Calculated properties

clean (110) surface of tungsten, surface W atom (bonded to 10 W, and to N of the adsorbate; 0.1 Å above the adsorbate-free surface's top heavy atom; one of 3 alike) beside the adsorbed product of the step Hf(NMe2)4 → Hf(NMe2)3* + NMe2*, adsorbed at a surface density of 0.88 × 10¹⁴ per cm²; r2SCAN+rVV10 (remark: the product may have lower forms); lower end of the W–W bond-length range 2.73 Å; longest W–W bond length 3.23 Å; d(W–N_ads) 2.26 Å